DFT results

With MACE-MPA-0 (machine-learned potential), we obtain for trigonal TiTa₆Nb₂ (P-3m1, trigonal) an elastic constant C44 of 28.01 GPa, a Poisson's ratio (Hill average) of 0.431, a longitudinal speed of sound in a polycrystal of 3.908 km/s, a transverse speed of sound in a polycrystal of 1.362 km/s and an elastic Debye temperature of 175.4 K.